Ba2SiS4 (P21/m) / rev-vdW-DF2 (remark: doubtful: it includes the strain energy of another functional's geometry) / formation energy from the elements -1.80 eV/atom
Cd2Pb2SSe3 (P3m1, no. 156) / HSE06 / V/N 32.6 Å³/atom
Na2Li4AcScP4 (C2/m, no. 12) / PET-OMat-S (machine-learned potential) / bulk modulus B 43 GPa
Hf2TiN2 (R-3m, no. 166), +1.12% [0001]/[1-100] shear strain / HSE03+SOC / calculated E_gap 0.00 eV